DFT results

crystal, symmetry, theory, theoretical widest DOS gap near the Fermi level EF [eV], theoretical E_gap (HOMO-LUMO) [eV]
CaAl₂SiO₆, #9, HSE, 6.643, 6.643